First-principles data

At the r2SCAN+rVV10 level, Ti2SbS6 (space group #12) shows a reflection dip wavelength λ_dip of 420 nm and a R at the reflectance dip of 25 %.
According to DFT-r2SCAN, CdIn2GeN4 (space group I-42m) has a Cd 4d orbital occupancy per atom of 10, an occupied Cd 4d band centre relative to the VBM of -7.34 eV, an In 5s orbital occupancy per atom of 0.8, an occupied In 5s band centre relative to the VBM of -6.04 eV, an In 5p orbital occupancy per atom of 1.0 and an occupied In 5p band centre relative to the VBM of -2.93 eV.
According to DFT-r2SCAN, Y4Pt3Ga (space group #25) has a bare intraband plasma frequency ħω_p of 3.45 eV, an unscreened plasma energy (minimum over polarisation directions) of 1.97 eV, a lowest plasmon energy of 12.92 eV, a localised surface plasmon Q factor (−ε1/ε2) for 633 nm light of 0.36, a solar absorptivity of the opaque material of 42 % and a daylight transmission at 10 nm thickness of 35 %.
According to DFT-r2SCAN, Y4AuInO (space group Cmcm) has a plasma frequency of 1.27 eV, a square root of the mean-square Fermi velocity of 2.36 ×10⁵ m/s, a ρ0λ product of 81.6 ×10⁻¹⁶ Ω m², a plasma frequency along the direction where it is lowest of 1.05 eV, a Drude plasma energy (maximum over directions) of 1.40 eV and a resistivity–mean free path product along the best axis of 71.5 ×10⁻¹⁶ Ω m².
At the r2SCAN+U+rVV10 shifted to the HSE06 gap level, MoSe6ICl6 (space group #2) shows a long-wavelength index of refraction of 2.88, a high-frequency dielectric constant ε∞ of 8.29, a 589 nm refractive index of 3.05, an optical anisotropy Δn in the long-wavelength limit of 0.279, a birefringence Δn at 589 nm of 1.254 and a direct absorption edge (α = 1 μm⁻¹) of 0.91 eV.
At the DFT-r2SCAN level, SrPtSi2 (space group #63) shows an ε2 at 3 eV excluding the intraband (Drude) term of 10 and an ε2 at 5 eV excluding the intraband (Drude) term of 6.3.
At the DFT-r2SCAN level, Ca5Ir2Zn5 (space group #12) shows a bulk resistivity times mean free path along the axis where the product is largest of 36.5 ×10⁻¹⁶ Ω m².
According to r2SCAN shifted to the HSE06 gap, Na4CeDy3S8 (space group #166) has a RI at 589 nm (polarization ⊥ c) of 2.15 and a refractive index for 589 nm light polarised parallel to the c-axis of 2.04.
At the DFT-r2SCAN level, Hf3Zr3AlSb2 (space group P-62m) shows a CIELAB lightness L* of 77, an a* of 5, a CIELAB b* of 9 and a CIELAB chroma C* of 10.
According to r2SCAN shifted to the HSE06 gap, CsKSiF6 (space group P312) has a direct absorption edge (α = 1 μm⁻¹) of 9.18 eV, a calculated offset of the absorption onset above the band gap of 0.75 eV, a direct absorption edge (α = 10 μm⁻¹) of 11.15 eV, an absorption coefficient at 589 nm from direct transitions of 0.00 per μm and a limiting efficiency of a 0.5-micrometre-thick solar cell based on the direct absorption spectrum of 0.0 %.
According to r2SCAN+U, BiCrTeO6 (space group #163) has an average volume of bismuth atoms by Bader partitioning of 17.8 Å³, an average volume of chromium atoms by Bader partitioning of 7.7 Å³, an average volume of tellurium atoms by Bader partitioning of 8.6 Å³ and an average volume of oxygen atoms by Bader partitioning of 13.6 Å³.
According to r2SCAN+U, CsBe2UF8 (space group #155) has a conduction-band effective mass of 2.80 m0.